A neutral Au-site vacancy in La<sub>2</sub>Au<sub>2</sub>Al in P4/mbm (30-atom cell, from the pure elements) was studied in vdW-DF3-opt2 (remark: doubtful: it includes the strain energy of another functional's geometry), where its E<sub>f</sub> equals 1.8 eV.